| Crystal | System | Method | Remark | Result |
|---|---|---|---|---|
| the gas-phase reaction cyclo[C(CH(CH3)2)CH2CH2CH(CH3)CH2CH] → cyclo[C(CHCH3)CH2CH2CH(CH3)CH2CH] + CH3 | - | r2SCAN+rVV10//PBE0-D3(BJ) | - | molar enthalpy of reaction at 298 K 269.9 kJ mol⁻¹ |
| gas-phase reaction Ba(OiPr)2 → BaH(OiPr) + Me2CO | - | ωB97M-V//PBE0-D3(BJ) | not checked against measurements | reaction enthalpy change, ΔH_rxn (298 K) 212.5 kJ mol⁻¹; reaction free energy at 298 K and 1 bar 159 kJ mol⁻¹; reaction free energy at 500 K and 1 bar 120 kJ mol⁻¹; reaction free energy at 700 K and 1 bar 81 kJ mol⁻¹ |
| gas-phase reaction TaCl5 + H2S → TaCl4(SH) + HCl | - | CCSD(T)//PBE0-D3(BJ) | not checked against measurements | reaction enthalpy change, ΔH_rxn (298 K) 21.7 kJ mol⁻¹ |
| gas-phase reaction Co(MeCp)2 + NH3 → Co(MeCp)(NH2) + MeCpH | - | CCSD(T)//PBE0-D3(BJ) | not checked against measurements; a ground state's spin is unsure; a large T1 diagnostic | reaction enthalpy change, ΔH_rxn (298 K) 188.7 kJ mol⁻¹ |
| bimolecular gas-phase abstraction step SiH3 + WCl6 → SiH3Cl + WCl5 | - | r2SCAN-D4//ωB97X-D3(BJ) | the same calculation in ωB97M-V missed its lab check on transition metals' reaction enthalpies; strong spin-orbit coupling is left out | enthalpy change from reactants to products at 298 K -196.8 kJ mol⁻¹ |
| gas-phase reaction Ru(dmpd)2 → Ru(CH3C(CH2)CHC(CH2)CH2) + Hdmpd | Hdmpd: 2,4-dimethyl-1,3-pentadiene, dmpd: 2,4-dimethylpentadienyl | rev-vdW-DF2//PBE0-D3(BJ) | not checked against measurements | molar enthalpy of reaction at 298 K 392.0 kJ mol⁻¹ |
| homogeneous gas-phase protolytic reaction between AlCl3 and HCOOH producing Al(HCOO)Cl2 and HCl | - | PW6B95-D3(BJ)//ωB97X-D3(BJ) | - | enthalpy change from reactants to products at 298 K -54.2 kJ mol⁻¹ |
| gas-phase reaction HfCl3(NEt2) → HfHCl3 + EtN=CHMe | - | ωB97M(2)//PBE0-D3(BJ) | not checked against measurements | reaction enthalpy change, ΔH_rxn (298 K) 217.7 kJ mol⁻¹ |